With DFT (r2SCAN), we obtain for GeSe3 (space group P43) a theoretical min. direct gap of 2.06 eV.
With DFT (r2SCAN), we obtain for triclinic LuBa₂O₅ (space group P1̄) a theoretical min. direct gap of 0.47 eV.
Calculations on monoclinic Sn₂La₂O₅ (space group P2₁/m) with r2SCAN+rVV10 yield a theoretical min. direct gap of 1.66 eV.
With DFT (r2SCAN), we obtain for monoclinic Ge₂S₄F (space group P2₁/c) a theoretical min. direct gap of 2.58 eV.
With hybrid DFT (HSE06), we obtain for orthorhombic strontium carbonate (space group Cmcm) a theoretical min. direct gap of 5.64 eV and a theoretical band gap with SOC of 5.49 eV.
Calculations on magnesite (magnesium carbonate) (space group R3̄c) with hybrid DFT (HSE06) yield a theoretical min. direct gap of 7.69 eV.
Calculations on hexagonal PtCaH₆ (space group P6₃mc) with hybrid DFT (HSE06) yield a theoretical min. direct gap of 5.12 eV.
Calculations on Ti2TcO6 (space group C2/m) with hybrid DFT (HSE06) yield a theoretical min. direct gap of 2.54 eV.
Experiment gives CrF3 (R-3c) a density of 3.8 g/cm³ (288 to 298 K). With PBE0, we obtain for rhombohedral chromium(III) fluoride (space group R3̄c) a theoretical min. direct gap of 6.02 eV, a density of 3.63 g/cm^3 and an energy above the lowest-energy combination of other phases of -206 meV/atom.
With hybrid DFT (HSE06), we obtain for orthorhombic Hf₃O₄H₄ (space group Pmmn) a theoretical min. direct gap of 3.35 eV.
With hybrid DFT (HSE06), we obtain for triclinic SbB₂O₂F₅ (space group P1) a theoretical min. direct gap of 6.90 eV.
Calculations on triclinic TaZn₂Y₂N₅ (space group P1) with DFT (r2SCAN) yield a theoretical min. direct gap of 1.55 eV.
Calculations on Na2CdZnBr4 (space group I-42m) with hybrid DFT (HSE06) yield a theoretical min. direct gap of 3.02 eV and a theoretical band gap with SOC of 2.40 eV.
Calculations on monoclinic VCrSiO₅ (space group C2/c) with hybrid DFT (HSE06) yield a theoretical min. direct gap of 3.42 eV, a density of 4.00 g/cm^3 and an energy above the lowest-energy combination of other phases of -1 meV/atom.
Calculations on monoclinic BaSiP₂O₈ (space group C2/m) with hybrid DFT (HSE06) yield a theoretical min. direct gap of 7.55 eV.
Calculations on AlVO4-type aluminum phosphate with hybrid DFT (HSE06) yield a theoretical min. direct gap of 7.86 eV.